First-principles data

When the gas-phase reaction WCl5(NH3) → WCl5 + NH3 is calculated with ωB97M-V//PBE0-D3(BJ) (remark: this method missed its lab check; spin-orbit coupling is treated only roughly), the Gibbs energy of reaction at 500 K and 1 bar is 42 kJ/mol and the Gibbs energy of reaction at 700 K and 1 bar is 14 kJ/mol.